First-principles data

A neutral vacancy on the O sublattice (next to 1 Co and 2 Mn) in a sheet of CoMn2O6 (27-atom simulation cell) was studied in HSE06 hybrid DFT (remark: not the ground state; doubtful: the cell's symmetry or starting geometry may have kept it from a lower structure), where its electron affinity (EA) equals 6.63 eV. Within DFT (PBEsol), the Ag4Se4Si (010) surface in Cm (17.6 Å slab) is found to have an electron affinity (EA) of 5.25 eV. Within DFT (PBEsol), the Pb4Se3Te (110) surface in P4/mmm (15.5 Å slab) is found to have an electron affinity (EA) of 4.06 eV. Within TPSS, the (100) surface of InAl2N3 in Imm2 (9.6 Å film) is found to have an electron affinity (EA) of 3.79 eV. Within HSE12s, an atomically thin sheet of Mo3S3SeTe2 in Cm (1 ML) (remark: doubtful) is found to have an electron affinity (EA) of 3.39 eV. Within DFT-LDA, the Al3InP2Sb2 (11-20) surface in P3m1 (4.2 Å slab) is found to have an electron affinity (EA) of 3.90 eV. Within HISS, the MgO4S (110) surface in I41/amd (11.6 Å slab) is found to have an electron affinity (EA) of 1.81 eV. the Cl4HgK2 (010) surface in C2/m (8.3 Å slab) was studied in TASK, where its electron affinity (EA) equals 2.55 eV. the Cs2F6KRh (110) surface in Fm-3m (6.4 Å slab) was studied in vdW-DF3-opt2, where its electron affinity (EA) equals 2.31 eV. the AsIRa2 (11-20) surface in R-3m (9.8 Å slab) was studied in HISS, where its electron affinity (EA) equals 1.92 eV. the Pb3S4Sn (10-10) surface in R-3m (4.8 Å slab) was studied in r2SCAN meta-GGA, where its electron affinity (EA) equals 4.05 eV. the GaSe2Y (11-20) surface in R-3m (8.1 Å slab) was studied in WC, where its electron affinity (EA) equals 3.01 eV.